Computed values

PBEsol predicts that Pt2Ni2GeSi3 [Pm] ((001) biaxial strain, ε = -1.6%) has a lattice parameter a of 5.236 Å, a lattice parameter b of 3.449 Å, a c-axis length of 5.999 Å, a ρ of 10.18 g/cm³, a ⟨dNN⟩ of 2.338 Å and a minimum distance from Ni to its nearest neighbors of 2.279 Å.
HSE06 gives Si2P2O [Cmc2_1] ((001) biaxial strain, ε = -2%) a calculated Eg^dir of 2.308 eV.
LDA gives AlBNP [P-6m2] a volume of 15.1 Å3/atom.
rev-vdW-DF2 predicts that sodium metaphosphate [R3m] (using the AgPO3 cell parameters) has a ⟨dNN⟩ of 1.657 Å.
GFN1-xTB (tight binding) predicts that GaAlAs2 [P3m1] ((0001) biaxial strain, ε = -1.6%) has an energy relative to the unstrained structure of 5.103 meV per atom and a ⟨σ∥⟩ (tension positive) of -2.308 GPa.
PBE predicts that Cs2Te [Fm-3m] has a Poisson's ratio from the Hill-averaged bulk and shear moduli of 0.274, a vL (polycrystal) of 2.191 km/s, a speed of sound (shear waves, polycrystal) of 1.222 km/s and a Debye characteristic temperature from elastic data of 102.9 K.
LDA predicts that Pb3SnTi2O9 [Cm] (ε_[010] = +1%, uniaxial) (remark: doubtful: the cell may not be fully relaxed) has a harmonic mean of the directional hole effective masses of 0.594 m₀, an energy relative to the unstrained structure of 0.873 meV per atom and an axial stress under uniaxial loading (tensile positive) of 2.280 GPa.
Experiment gives unstrained LiAg (CsCl type, Pm-3m) a density of 5.99 g/cm³. PBE gives LiAg [P3m1] (+1% uniaxial strain along [11-20]) a lattice parameter a of 2.913 Å, a c-axis length of 9.455 Å, a ρ of 5.425 g/cm³, a ⟨dNN⟩ of 2.770 Å, a minimum distance from Ag to its nearest neighbors of 2.769 Å and a longest Ag bond length in the first coordination shell of 2.994 Å.
revPBE gives TiGeSi4N8 [F-43m] (remark: doubtful) a me* of 2.02 m₀.
PET-OMAD-S (machine-learned potential) predicts that TaNbP2 [Imm2] (Imm2 ordered phase, 50% dissimilar pairs) has a volume of 15.5 Å3/atom.
PET-MAD-S 1.6 (machine-learned potential) gives BaCd2CTe [P3m1] a formation energy of -0.10 eV atom⁻¹.
PBE predicts that an isolated sheet of ZrSnN2Cl2 (under an in-plane biaxial strain of +2%) has an EA of 5.67 eV.
PBE predicts that In3ScO6 [R3] (on the lattice of In3GaO6) (remark: doubtful) has a harmonic mean of the directional hole effective masses of 2.013 m₀.
HSEsol gives TiSiC2 [P6_3mc] a calculated electronic band gap of 1.66 eV.
PBEsol gives FeCoB2 [Imma] a formation energy of -0.44 eV atom⁻¹.
vdW-DF-C09 gives ZrPtS4 [P2/m] (ε_[010] = +1.5%, uniaxial) a me* of 0.44 m₀.
In experiments on unstrained ZnO (P63mc), the band gap is 3.44 eV (0 K). GW (G0W0@PBEsol) gives wurtzite zinc monoxide [P6_3mc] (uniaxial ε_[0001] = +2.4%, ε⊥ = 0) a calculated electronic band gap of 1.75 eV.
LDA predicts that omeiite (OsAs2) has a Debye characteristic temperature from elastic data of 439.2 K.
Measurements on Al0.5In0.5N (alloy, wurtzite, P63mc) find an optical gap of 2.56 eV (film, sputtered on sapphire, degenerate n-type 10^20-10^21 cm-3, Burstein-Moss shifted). GW (G0W0@LDA) predicts that InAlN2 [P3m1] (P = 6 GPa) has a calculated electronic band gap of 1.97 eV.
HSE03 predicts that Fe3PdN [Pm-3m] has a magnetization M of 1.80 μB/atom.
HSE06@PBE gives pyrargyrite Ag3SbS3 [R3c] a calculated Eg^dir of 1.560 eV.
r²SCAN predicts that InAu2Sb3 [P3m1] (P = 1.5 GPa) has a volume of 30.0 Å3/atom.
PBEsol predicts that LiCaCrF6 [P-31c] (magnetic ordering: ferromagnetic) has a volume of 12.1 Å3/atom.
PBE predicts that SnGe3Si8 [P3m1] ((0001) biaxial strain, ε = +2.4%) has a calculated electronic band gap of 0.00 eV.